DFT results

At the PBE0+D3(BJ)-ATM level, AgCuCl2 (space group P3m1) (fixed AgCuBr2 cell) shows a calculated minimum direct energy gap of 2.782 eV.